Crystal & Space group & System & Method & Remark & Result \\
\hline
orthorhombic Al$_5$CdMn & #40 & - & PET-OMat-S (machine-learned potential) & - & shear modulus (Hill average) 44.88 GPa; Young's modulus (Hill average) 113.7 GPa; highest zone-centre vibration of the computed cell 416.2 cm⁻¹; energy of mixing from MnAl6 and MnCd6 in the Cmcm structure 85.60 meV/atom; Poisson's ratio (Hill average) 0.267; longitudinal speed of sound in a polycrystal 5.689 km/s \\
In2Ga6P7As & R3m & Cd substituting for Ga (site 6 of 6), 1 in 18 & DFT (r2SCAN) & - & substitution energy 1.47 eV \\
rhombohedral SSe$_5$Zn$_6$ & #146 & zinc-site gallium (site 4 of 4), 1/24 substitution & DD-RSH-CAM & doubtful & net spin moment of the cell 1 μB \\
tetragonal K$_2$Li$_2$SeTe & #99 & tellurium-site bismuth, 1/4 substitution & PBEsol+SOC & doubtful & net spin moment of the cell 0.096 μB; largest spin moment on one atom 0.027 μB \\
FeCo5Al6 & Cmmm & (010) surface, 6.0 Å film & PBEsol+SOC & - & work function 4.89 eV \\
MgGaAlSe2Te2 & P1 & - & hybrid DFT (HSE06) & - & lattice constant a 5.985 Å; lattice constant b 6.054 Å; lattice constant c 6.958 Å \\
NaBa3P & P63/mmc & - & DFT (r2SCAN) & doubtful & energy of formation -0.58 eV per atom \\
Y4RuPt3 & P4/mmm & - & r2SCAN+SOC & - & density of states within about 0.4 eV of the Fermi level 0.431 states/eV per atom \\
monoclinic FeS$_4$V$_2$ & #6 & - & PET-OMat-S (machine-learned potential) & - & bulk modulus 62 GPa \\
monoclinic Pb$_3$S$_2$Te & #15 & - & HISS & - & calculated smallest direct gap 1.159 eV \\
triclinic P$_3$Se$_2$TeY$_6$ & #2 & selenium-site bromine, 1/6 substitution & SCAN+rVV10 & - & density of states within about 0.4 eV of the Fermi level 0.333 states/eV per atom \\
CaCu2As2 & P4/nmm & (100) surface, 8.2 Å film & HSEsol & doubtful: it includes the strain energy of another functional's geometry & surface energy 0.98 J/m² \\